{"formula": "SrCa2Cu3O6", "sg": "C2/m", "xc": "rev-vdW-DF2", "remark": "doubtful: it includes the strain energy of another functional's geometry", "energy relative to the composition-weighted average of SrCuO2 and CaCuO2 in their P4/mmm forms [meV atom⁻¹]": 9.197}